Simulation summary

compound	symmetry	theory	remark	energy of formation [eV/atom]
AlCuSeTe	I2_12_12_1	DFT-HSE06	-	-0.65
Hf2SiAsTe2	P-4m2	PET-OMAD-S (machine-learned potential)	doubtful: it includes the strain energy of another functional's geometry	-0.80
Bi4Sr4K2RbCs	I4mm	r²SCAN+rVV10	doubtful: it includes the strain energy of another functional's geometry	-0.84
Sc3S2	R-3m	DFT (LDA)	doubtful: it includes the strain energy of another functional's geometry	-1.78
CuPt8	I4/mmm	rev-vdW-DF2	doubtful: it includes the strain energy of another functional's geometry	-0.04
SnGe4C2Si	I-4	DFT-HSE06	-	0.49
Zn2CoHf6	P-62m	BLYP	doubtful: it includes the strain energy of another functional's geometry	-0.19
Mn4PtPd2Co2	C2/m	DFT-PBEsol	-	0.07
PtHf2Si2	P4/mbm	PET-OMat-S (machine-learned potential)	-	-0.94
Na2RbAsCl6	R-3	SevenNet-l3i5+D3(BJ) (machine-learned potential)	-	-1.52
PtSn4S8Se2	Cm	r²SCAN+D3(BJ)	-	-0.55
HgGeTe	P3m1	DFT-HSE06	doubtful: it includes the strain energy of another functional's geometry	0.02
Ca3Pd2Au	Cmmm	PET-OMat-S (machine-learned potential)	-	-0.72
Al5CuMn4	P4/mmm	MACE-MPA-0 (machine-learned potential)	-	-0.28
W3MoCu4O14	P1	DFT-PBEsol	-	-1.61
Sn2S3Te	Pmc2_1	rVV10	-	-0.35